Computed values

compound; space group; theory; enthalpy of formation [eV/atom]
CuAl3O6; P-1, No. 2; r²SCAN; -2.6
Sc4ON3; P4/mmm, No. 123; r²SCAN; -2.5